First-principles data

Formula; Case; Functional; Remark; Maximum N recoil energy in the slab [eV]; Maximum F recoil energy in the slab [eV]; Maximum H recoil energy in the slab [eV]
structurally rearranged model of a-Si3N4 with F and NH species; one impact of a neutral 25 eV He atom, normal incidence at 0 K, aimed 0.1 Å off the highest Si, the path missing an F 0.6 Å above the top by 0.69 Å and an Si 0.8 Å below the top by 0.10 Å; r2SCAN molecular dynamics; "one trajectory, not a mean; a learned potential made the glass"; 1.06; 5.81; 0.88